Simulation summary

HSE06-D3(BJ) on r²SCAN+rVV10 geometries predicts that a bilayer of SnSSe (Se-Sn-S from the bottom) on GaSe midway between AbbA BaC and AbbA CbA stacking (stacking notation starts at the bottom, capitals mark anions, common in-plane lattice imposed on the layers) (remark: not checked against measurements; sensitive to the layer spacing, which this method didn't relax) has an energy with respect to the AbbA BaC stacking configuration of 21.13 meV per unit cell. r²SCAN+rVV10 gives a bilayer of ZrSSe (Se-Zr-S from the bottom) on GaSe midway between AbbA BaC and AbbA CbA stacking (stacking notation starts at the bottom, capitals mark anions, common in-plane lattice imposed on the layers) (remark: not checked against measurements) an energy with respect to the AbbA BaC stacking configuration of 7.67 meV per unit cell, a spacing of the atomic planes bounding the van der Waals gap of 3.325 Å and a potential step (top vacuum minus bottom vacuum) of -8.2 mV.